Compound & Space group & Case & Method & Result \\
\hline
SnSi4C5 & P3m1 & -3% uniaxial strain along [1-100], other dimensions held & PBE & hole mass (harmonic mean over directions) 0.595 m_e; energy relative to the unstrained cell 14.28 meV/atom; uniaxial stress, positive in tension -13.11 GPa \\
hcp cadmium & - & - & r2SCAN+D3(BJ) & density of states within about 0.2 eV of the Fermi level 0.204 states/eV per atom; mean Fermi velocity 14.36 10⁵ m/s \\
GeSi2O6 & No. 21 & uniaxial strain ∥ [100]: +1% & PBEsol & energy relative to the unstrained cell 0.519 meV/atom; uniaxial stress, positive in tension 1.189 GPa \\
Sn4PtSe10 & P-3m1 & +3% uniaxial strain along [11-20], other dimensions held & rev-vdW-DF2 & density of states within about 0.4 eV of the Fermi level 0.178 states/eV per atom; energy relative to the unstrained cell 6.897 meV/atom; uniaxial stress, positive in tension 2.909 GPa \\